Computed values

Within PET-OMAD-S+D3(BJ) (machine-learned potential), SnGeO4 (space group I-4m2) (under biaxial strain of -1.5% in the (100) plane) is found to have an E_strained − E_unstrained of 5.506 meV per atom and an average in-plane stress (σxx + σyy)/2 (tensile > 0) of -5.112 GPa.
Within PBEsol+D3(BJ), stishovite (SiO2) (space group P42/mnm) (+2% strain applied along the [110] axis) is found to have an E_strained − E_unstrained of 5.584 meV per atom and a uniaxial stress σ (positive in tension) of 11.09 GPa.
LiZnP (space group F-43m) (-0.75% uniaxial strain along [111]) was studied in PET-OMAD-S (machine-learned potential), where its E_strained − E_unstrained equals 0.375 meV per atom and its uniaxial stress σ (positive in tension) equals -1.068 GPa.
Within GFN1-xTB (tight binding), B3 BeTe (-2% strain applied along the [111] axis) is found to have an E_strained − E_unstrained of 4.734 meV per atom and a uniaxial stress σ (positive in tension) of -3.517 GPa.
SrGaGeH (space group P3m1) (+0.5% biaxial strain in the (0001) plane) was studied in PET-OMAD-S+D3(BJ) (machine-learned potential), where its E_strained − E_unstrained equals 0.403 meV per atom and its average in-plane stress (σxx + σyy)/2 (tensile > 0) equals 0.720 GPa.
Within PET-OMAD-S (machine-learned potential), B2 AlRh (-1.5% axial strain along [111] at fixed cross-section) is found to have an E_strained − E_unstrained of 3.304 meV per atom and a uniaxial stress σ (positive in tension) of -5.517 GPa.
Within r2SCAN, SiGe (space group P-3m1) (+3.6% strain applied along the [0001] axis) is found to have an E_strained − E_unstrained of 15.76 meV per atom and a uniaxial stress σ (positive in tension) of 6.530 GPa.
anti-La2O3-type Mg3Sb2 (+1% strain applied along the [11-20] axis) was studied in r2SCAN, where its E_strained − E_unstrained equals 0.403 meV per atom and its uniaxial stress σ (positive in tension) equals 0.499 GPa.